| Formula | Space group | System | Functional | Remark | Result | lab value |
|---|---|---|---|---|---|---|
| Ge1 Si1 Ti1(001) slab | P2/c, #13 | 4.2 Å thick film | DFT (PBEsol) | - | electronic density of states near the Fermi level (within about 0.2 eV) 0.510 states/eV per atom | - |
| cristobalite-type boron arsenate(100) slab | - | 4.5 Å thick film | PET-OMat-S (machine-learned potential) | - | surface formation energy 1.3 J/m2 | - |
| rutile VO2 | P42/mnm | (001) surface, 4.2 Å film | DFT (PBEsol) | - | electronic density of states near the Fermi level (within about 0.2 eV) 0.365 states/eV per atom; spin polarization near E_F 97.76 %; maximum atom-resolved spin moment 0.759 μ_B | - |
| LaAuAl3 | I4mm | (100) surface, 8.7 Å film | DFT (PBEsol) | - | work function Φ 4.1 eV | - |
| La5YO9 | Cm | neutral O vacancy (site 4 of 9), 45-atom cell, from the pure elements | r²SCAN+D3(BJ) | - | defect formation energy 6.9 eV | - |
| S1 Se1 Si1 | P1, #1 | - | PBE+D3 | - | calculated largest E_g near the Fermi energy 2.605 eV; calculated gap between the highest occupied and lowest unoccupied levels 2.605 eV | - |
| Pb4 Se5 Sn1 | I4/mmm, #139 | - | hybrid DFT (HSE06) | doubtful: the k-points may have missed a band edge, or a crossing of bands | calculated E_gap 0.4 eV | - |
| Cd1 Mg1 O3 Zn1 | Cmc21, #36 | N dopant on an O site (NO) (next to 1 Cd, 1 Mg and 2 Zn), 16.7% N-doped | DFT (PBE) | doubtful | maximum atom-resolved spin moment 0.492 μ_B | - |
| Al2 Cu1 Pt1(100) slab | P21, #4 | 9.5 Å thick film | DFT (PBEsol) | - | electronic density of states near the Fermi level (within about 0.2 eV) 0.373 states/eV per atom | - |
| C1 Mo2 Si1(100) slab | Pmn21, #31 | 4.5 Å thick film | DFT (r2SCAN) | - | work function Φ 4.3 eV | - |
| BST50 | Fm-3m, #225 | - | hybrid DFT (HSE06) | - | calculated E_gap 3.1 eV | Ba0.5Sr0.5TiO3 (alloy, Pm-3m): optical gap 3.05 eV (film, spin-coated at 5500 rpm on Si(100), annealed 850 C, reflectance Tauc plot) |
| Mg3 O3 S1 Zn1 | Amm2, #38 | - | BLYP+D3 | doubtful: the cell and its end members may not have kept one structure | mixing energy relative to Mg3ZnO4 and Mg3ZnS4 in the Cmmm structure 218.6 meV atom⁻¹ | - |